DFT results

Compound, Space group, Functional, Result
KPt₂S₃, "R3̄m, rhombohedral", "r2SCAN, of the electrons alone", refraction index 2.747; birefringence 1.154
BaLa₂SiN₄, "I4̄2d, tetragonal", r²SCAN, ion-clamped dielectric constant 7.49; frequency of the softest optical mode at the Brillouin-zone center 35 cm⁻¹; maximum zone-center phonon frequency with LO-TO splitting 723 cm⁻¹; average frequency ω_avg of the polar lattice vibrations 70 cm⁻¹
SrZnF₄, "Cmc2₁, orthorhombic", r²SCAN, volumetric mass density 4.64 g cm⁻³; energy relative to the most stable decomposition products 15 meV atom⁻¹; cohesive energy (E_coh) 4.53 eV per atom
ScAlMoO6, Pbcn, r2SCAN+U, bulk modulus B0 204 GPa